compound	symmetry	case	functional	peak p-type ZT at 600 K with the lattice thermal conductivity scaled from 300 K
Sr2CdSb2	Cmc2_1	temperature: 300	derived from AMSET without the carriers' screening of phonons (r2SCAN's bands fitted to HSE06's, with spin-orbit coupling), and from the phonons' Boltzmann equation (r2SCAN+rVV10)	0.58
Cd2NiO4	P4_122	temperature: 300	derived from AMSET without the carriers' screening of phonons (r2SCAN's bands fitted to HSE06's, with spin-orbit coupling), and from the phonons' Boltzmann equation (r2SCAN+U)	0.21
LiZr2Rh2CuPbSn	R3m	temperature: 600, bands: hse06, carriers: holes, doping: 19	derived from AMSET without the carriers' screening of phonons (r2SCAN's bands fitted to HSE06's, with spin-orbit coupling), and from the phonons' Boltzmann equation (r2SCAN+rVV10)	2.69